Simulation summary

When the initial uptake of bis(ethylcyclopentadienyl)ruthenium after the inhibitor chlorotrimethylsilane (100 Pa; a full layer wherever it stays) on bare Ru(0001) versus amorphous Si₃N₄ with 4.3 NH₂ and 4.3 NH per nm² (precursor at 10 Pa) is calculated with transition-state theory on rev-vdW-DF2//r2SCAN+rVV10 (no better than guessing on published processes) (remark: this method missed its lab check on sticking probabilities; first steps on ideal surfaces, not a film's selectivity; one patch of a glass that a learned potential made; the slab has a lower form; this approach missed its lab check on selectivity; uptake on Ru(0001) may be too high; uptake on Si3N4 is rough), the log10 of the relative uptake rate on Ru(0001) versus Si₃N₄ at 150 °C is 24.3, the log10 of the relative uptake rate on Ru(0001) versus Si₃N₄ at 250 °C is 20.7 and the log10 of the relative uptake rate on Ru(0001) versus Si₃N₄ at 350 °C is 18.2.